DFT results

We ran r2SCAN on LaTh3N5 (Cm) and found that its volume is 19.1 Å³ per atom.